Q: What does LAK ΔSCF on r2SCAN geometries give for a Zr atom (bonded to 7 O at 2.05 to 2.29 Å; 3.6 Å into the amorphous ZrO2 from the electrode's outer plane) in a stack of TiN(001)/amorphous ZrO₂/TiN(001) with an excess of 5.2 O atoms nm⁻² (remark: atoms' shifts narrowly missed their lab check; one small model of the interface; the oxide's binding energies are probably too high)?
A: The Zr 3d binding energy relative to gas-phase ZrF₄ (solid referenced to the Fermi level, gas to the vacuum level) is -9.21 eV.